EuSiF6 [P-31c, No. 163] by r2SCAN+U, with Eu²⁺ and U = 5 eV → E_g (r2SCAN+U, 4f electrons included) 3.84 eV
rock-salt NaI by r2SCAN+rVV10 → crystallographic density D_x 3.80 g/cm3, energy above the lowest-energy combination of other phases -795 meV atom⁻¹, cohesive energy 2.77 eV/atom [experimental value: density = 3.67 g/cm³, cohesive energy = 120.8 kcal/mol (298 K)]
lithium hafnium arsenide LiHfAs2 [R-3m, No. 166], no spin by DFT (r2SCAN) → atomic volume 20 Å3/atom
barium praseodymium palladium oxide BaPr2PdO5 [P4/mbm, No. 127] by DFT (PBE) → crystallographic density D_x 7.14 g/cm3, energy above the lowest-energy combination of other phases -11 meV atom⁻¹
Mg5Hg3 [P63/mcm] by DFT (PBE) → net magnetization 0.0 μB per atom
Zr3N3SF [R-3m, No. 166] by r2SCAN+rVV10 → formation energy from the elements -2.3 eV/atom
sodium niobium vanadium oxide NaNbV2O8 [P2_1/m, No. 11] by r2SCAN+rVV10 → modulus of rigidity (G) 34 GPa, modulus of elasticity 86 GPa
sodium mercury titanium fluoride NaHg2TiF6 [C2, No. 5] by r2SCAN+U → formation energy from the elements -2.7 eV/atom
cesium iron gold oxide CsFe2AuO5 [Cmme, No. 67] by r2SCAN+U → crystallographic density D_x 5.92 g/cm3, energy above the lowest-energy combination of other phases 154 meV atom⁻¹
Pt3Sb [I4/mmm] by DFT (r2SCAN) → formation energy from the elements -0.2 eV/atom
silver subfluoride (Ag2F) [P-3m1] by DFT (r2SCAN) → formation energy from the elements -0.8 eV/atom [experimental value: formation enthalpy = -210.9 kJ/mol (298 K)]
CaHfN2 [P4/nmm] by DFT (r2SCAN) → formation energy from the elements -1.6 eV/atom
lead indium bromide Pb2InBr5 [I4/mcm, No. 140], gap: HSE06, wavelength: 589, thickness: 500 by an independent-particle absorption spectrum (r2SCAN+rVV10, shifted to HSE06's gap) → Abbe's number 11.8
sodium nickel fluoride NaNiF4 [P2_1/c, No. 14] by r2SCAN+rVV10 → theoretical E_g 0.9 eV
gold thallium phosphide Au2TlP2 [Cmcm, No. 63] by r2SCAN+rVV10 → net magnetization 0.0 μB per atom
Y-Ir-Ga compound YIrGa [Pnma, No. 62] by DFT (PBE) → modulus of rigidity (G) 33.3 GPa, modulus of elasticity 92 GPa